DFT results

amorphous In-Zn oxide (In:Zn = 2:1), In atom (neighbours O at 2.09, 2.11 and 2.12 Å; nearest metal Zn at 3.13 Å; 2.4 Å from the defect) with the most spin in its sphere at an O vacancy (charge +1; the missing O was bonded to 1 In and 3 Zn; nearest metals Zn at 1.9 Å, Zn at 2.4 Å, In at 2.4 Å, Zn at 2.5 Å and In at 3.3 Å) by r2SCAN meta-GGA (remark: a learned potential made the glass; this form is never the stable one in HSE06) => site-projected s spin magnetisation (PAW sphere) 0.123 electrons, p-electron spin moment of the atom within its PAW sphere 0.088 electrons, d contribution to the atomic spin moment inside the PAW sphere 0.002 electrons
reaction CH$_2$C* + O* → CHC* + OH* on the Ir(211) surface by optB88-vdW//rev-vdW-DF2 (remark: the same calculation in rev-vdW-DF2 missed its lab check; a lower path, on which other bonds change too, may exist) => activation barrier from reactants adsorbed at infinite separation 1.70 eV
a-In–Ga–Zn–O with cation ratio In:Ga:Zn = 3:2:1, O atom (bonded to 3 In and 1 Ga at 1.85 to 2.25 Å), pristine, quenched model 1 by HSE06 on r2SCAN geometries (remark: such values missed their lab check; a learned potential made the glass) => ¹⁷O quadrupole coupling C_Q (eQV_zz/h) -2.82 MHz
wurtzite GaN co-doped with Mg (25% of cation sites) and Ti (25% of cation sites), zero stress, single Ga$_{24}$Mg$_{12}$Ti$_{12}$N$_{48}$ SQS, homogeneous polarization switching via the nonpolar h-BN-like phase by DFT-LDA (remark: not checked against measurements) => activation barrier for ferroelectric switching 123.6 meV per formula unit, relative energy of the reversed state (initial state = 0, dopants not redistributed) 14.3 meV per formula unit, P$_s$ along c (ΔP/2) 121.2 μC cm⁻²
ScAl$_7$N$_8$ (space group #8), Mg-on-Sc substitution (MgSc), ordered phase of the alloy by DD-RSH-CAM => nearest-neighbor Mg-N distance (charge state +1) 1.95 angstrom, Mg displacement from the ideal lattice site, charge state +1 0.06 angstrom, nearest-neighbor Mg-N distance (charge state 0) 1.97 angstrom, Mg displacement from the ideal lattice site, charge state 0 0.08 angstrom, nearest-neighbor Mg-N distance (charge state -1) 2.01 angstrom, Mg displacement from the ideal lattice site, charge state -1 0.03 angstrom
tricarbonyl(1,3-cyclohexadiene)ruthenium adsorbed on bare RuO2(110), coverage 0.85 per nm², intact by r2SCAN+rVV10 (remark: partly dissociated, with a bond stretched by over 18%; the slab's magnetism is unchecked; the slab's magnetism is probably much exaggerated) => sum of the net atomic Bader charges over the adsorbate 1.23 e, Δφ upon adsorption -1.23 eV, absolute Hirshfeld spin moment of the adsorbate 0.05 μ_B
gas-phase dissociative electron attachment e⁻ + HNEt2 → CH3CHNHCH2CH3⁻ + H, parent molecule: diethylamine by CCSD(T)//ωB97X-D3(BJ) (remark: not checked against measurements) => thermodynamic energy threshold E$_{thr}$ at 0 K 4.20 eV
Ni_3 on graphene, most stable of the structures adsorbed flat by r2SCAN+rVV10 => shortest Ni-Ni distance in the cluster 2.26 angstrom, d$_{min}$ to surface C 2.03 angstrom, net atomic charge summed over the cluster, Bader method 0.68 e, m$_s$ of the cluster (Hirshfeld, net) 2.3 μ_B, cluster–substrate binding energy excluding the relaxation of the detached cluster (positive = bound) 1.82 eV
polar Pca2₁ Hf$_{0.5}$Zr$_{0.5}$O$_2$ containing Tm on 18.8% of cation sites together with compensating O-site vacancies on 4.69% of O sites, σ = 0, single SQS configuration, Hf$_{13}$Zr$_{13}$Tm$_6$O$_{61}$ by HSE06 hybrid DFT (remark: the polar phase is strongly distorted) => mean static dielectric constant at fixed strain 24.1, long-axis (a) static dielectric constant, strain-clamped 20.8, static relative permittivity ε$_r$ along the b axis at constant strain 24.1, low-frequency dielectric constant along [001], the polar axis, at constant strain 27.3
short-circuited TiN(111)/Al$_{0.67}$Sc$_{0.33}$N(0001)/TiN(111) capacitor with a wurtzite film and Ti-terminated electrodes, 8 cation planes thick, ordered alloy with zigzag chains of the rarer cation, rock-salt TiN strained to fit the film, single domain, with 1/3 N added for each outermost cation at its top interface, polarized toward the top interface, planes counted from the interface that the polarization points away from by r2SCAN+rVV10 (remark: not checked against measurements; the electrode is strained by up to 5.6%) => layer-averaged cation Bader charge (cation layer 7) 2.23 e, layer-averaged cation Bader charge (cation layer 8) 2.03 e
diffusion of the interstitial N along the Σ3 (112)[1-10] symmetric tilt grain boundary in CsCl-type IrAl by DFT (PBEsol) (remark: not checked against measurements) => defect segregation energy with respect to bulk IrAl (negative = bound) -1.97 eV
β-Si$_3$N$_4$, C-O pair (CSi–ON), charge -1, C1 symmetry, atom: the defect's C, with 3 N and 1 Si as neighbours by r2SCAN meta-GGA => on-site force constant along the stiffest axis (all other atoms fixed) 31.0 eV/Å², second-largest eigenvalue of the single-atom Hessian (all other atoms frozen) 22.5 eV/Å², smallest eigenvalue of the on-site force-constant matrix with all other atoms held fixed 20.6 eV/Å²
Mg$_3$Pt$_2$Al (space group #227), r2SCAN-relaxed structure by HSE06 + Boltzmann transport with a constant mean free path (remark: the same calculation in r2SCAN missed its lab check) => ordinary R$_H$ at 295 K (low-field limit, negative if electron-like) -0.271 ×10⁻¹⁰ m³/C
rearranged hydroxyl-terminated (OH) hexagonal La$_2$O$_3$(0001) slab after HF adsorption at 0.8 molecules nm⁻², 1.20 nm² surface cell by r2SCAN+rVV10 (remark: a rebuilt layer, which a real surface needn't reach) => initial-state mean Bader charge of the surface oxygen atoms that go on to bond 1 added H -1.34 e, mean atoms-in-molecules (AIM) Bader charge after the modification for surface O having 1 added H in its coordination shell -1.29 e, mean d(O–La) of intact back bonds, pre-modification, surface O receiving 1 added H 2.308 angstrom, average backbond length to La after the modification for surface O bound to 1 of the added H (intact backbonds only) 2.543 angstrom
OH-terminated amorphous SiO$_2$ (4.1 OH nm⁻²), reaction O-H* + HfCl4 → O-HfCl3* + HCl at a full inhibitor layer of bis(dimethylamino)dimethylsilane (bound by SiMe2(NMe2)2 + H* → SiC4H12N* + C2H7N; 2.1 per nm²), less one molecule per cell,, 1.45 nm² supercell by HSE06-D3(BJ)//r2SCAN+rVV10 (remark: not checked against measurements; one patch of a glass that a learned potential made; the reference layer relaxed to a lower form; the slab has a lower form) => E(separated products) − E(separated reactants) -0.57 eV
gas-phase oxidative addition CoCp(CO) + H2O → CoHCp(OH)(CO) by transition-state theory with Eckart tunneling on r2SCAN-D4//ωB97X-D3(BJ) (remark: the same calculation in ωB97M-V missed its lab check on rates; needs a change of spin, so may be far slower; may be far slower at low pressure) => base-10 logarithm of the bimolecular rate constant in cm³ molecule⁻¹ s⁻¹ for the singlet path at 100 °C in the high-pressure limit -21.2, base-10 logarithm of the bimolecular rate constant in cm³ molecule⁻¹ s⁻¹ for the singlet path at 200 °C in the high-pressure limit -19.7, base-10 logarithm of the bimolecular rate constant in cm³ molecule⁻¹ s⁻¹ for the singlet path at 300 °C in the high-pressure limit -18.7, base-10 logarithm of the bimolecular rate constant in cm³ molecule⁻¹ s⁻¹ for the singlet path at 400 °C in the high-pressure limit -18.0
fragmentation of surface-bound C$_2$H$_5$ into surface-bound CH$_3$ and CH$_2$ on the (001) face of beta-Mo$_2$N terminated by molybdenum and nitrogen by harmonic transition-state theory on optB88-vdW//rev-vdW-DF2 (remark: the same calculation in rev-vdW-DF2 missed its lab check on barriers) => log10 of the forward rate constant in s⁻¹ at 200 °C 2.0, log10 of the forward rate constant in s⁻¹ at 300 °C 4.0, log10 of the forward rate constant in s⁻¹ at 400 °C 5.4, log10 of the reverse rate coefficient in s⁻¹ per surface site at 300 °C, for unit coverages of the reacting species 2.0
wurtzite GaN containing 41.7 at.% gadolinium relative to total cations, zero stress, single Ga$_{28}$Gd$_{20}$N$_{48}$ SQS, homogeneous polarization switching via the nonpolar h-BN-like phase by DFT (PBEsol) (remark: the same calculation in r2SCAN+rVV10 missed its lab check; real films switch at far lower fields) => E$_c$,int from the path's maximum slope, forward direction 21.9 MV/cm, E$_c$ (intrinsic, max. path slope, backward) 23.6 MV/cm
Si-terminated MoSi$_2$(10-11) slab (hexagonal bulk structure) with CHNH$_2$ adsorbed by rev-vdW-DF2 (remark: this method missed its lab check) => formation energy E$_f$ with respect to gaseous CH$_4$, NH$_3$ and H$_2$ 0.84 eV
aminated m-HfO$_2$(001) surface with bridging NH$_2$ and bridging OH coverages of 3.8 and 3.8 nm⁻², respectively, O atom (in ClMoO2; bonded to Mo) of the adsorbed product of the step N-H* + MoO2Cl2 → N-MoO2Cl* + HCl, adsorbed at an areal density of 0.95/nm² by PBEsol ΔSCF on r2SCAN+rVV10 geometries (remark: not checked against measurements; the surface is metastable, as it has a lower form; the product may have lower forms) => O 1s CLS vs. Mo-bonded O in gas-phase MoO$_2$Cl$_2$ -3.28 eV
CH3CCH adsorbed on N-terminated ε-TaN(10-11) by rev-vdW-DF2 (remark: this method missed its lab check on binding energies) => adsorption Gibbs free energy ΔG$_{ads}$(T, p) at T = 200 °C and p = 10 Pa, harmonic approximation -2.20 eV, adsorption Gibbs free energy ΔG$_{ads}$(T, p) at T = 300 °C and p = 10 Pa, harmonic approximation -1.92 eV, adsorption Gibbs free energy ΔG$_{ads}$(T, p) at T = 400 °C and p = 10 Pa, harmonic approximation -1.65 eV
amorphous In-Zn-O with In:Zn = 1:5, O atom (bonded to 2 In and 2 Zn; 3.68 Å from the defect) at an O vacancy (charge 0; the missing O was bonded to 1 In and 3 Zn; nearest metals Zn at 1.7 Å, Zn at 1.8 Å, Zn at 2.1 Å, In at 2.2 Å and Zn at 2.9 Å) by LAK on r2SCAN geometries (remark: such values missed their lab check; a learned potential made the glass; it may ionize in a larger cell) => ¹⁷O quadrupole coupling C_Q (eQV_zz/h) -2.97 MHz
Si$_{28}$B$_{24}$N$_{54}$C$_8$H$_{10}$ model of amorphous SiBCN with 8 at.% hydrogen, one CH4 molecule, at one cell's bottleneck, in a ring of 3 Si, 4 B, 1 C and 6 N atoms, centred 1.37 Å from the nearest atom of the undisturbed glass, closest contact H to H 1.90 Å by r2SCAN+rVV10 (remark: not checked against measurements; the glass is a bond-switching model; for the intact gas, which may also react with the glass) => overall permeation barrier along the optimal minimum-energy path (MEP) through the glass, referenced to the isolated gas species 2.78 eV, energy barrier for diffusion along the easiest path through the glass (highest point minus lowest-energy site) 3.24 eV, ZPE-corrected minus uncorrected permeation barrier 0.17 eV
bare Mo(110), surface Mo atom (bonded to 10 Mo, and to C and O of the adsorbate; 0.1 Å above the adsorbate-free surface's top heavy atom; one of 6 alike) beside the adsorbed product of the step W(CO)5* → W(CO)4* + CO* (earlier: W(CO)6 dissociates at its bond to CO), coverage 0.89 per nm² by r2SCAN+rVV10 (remark: the product may have lower forms) => shortest Mo–Mo bond 2.57 angstrom, upper end of the Mo–Mo bond-length range 3.24 angstrom, Mo–C bond length to the adsorbate 2.34 angstrom, Mo–O bond length to the adsorbate 2.40 angstrom